First-principles data

ordered Mg0.5Zn0.5Se in P-4m2, Pb-for-Zn substitution, an ordered alloy / HSE06 / distance from the Pb atom to its nearest neighbour, Se (charge +2) 2.62 Å / displacement of the Pb atom from the lattice site (charge +2) 0.02 Å / distance from the Pb atom to its nearest neighbour, Se (charge +1) 2.76 Å / displacement of the Pb atom from the lattice site (charge +1) 0.02 Å / distance from the Pb atom to its nearest neighbour, Se (charge 0) 2.84 Å / displacement of the Pb atom from the lattice site (charge 0) 0.03 Å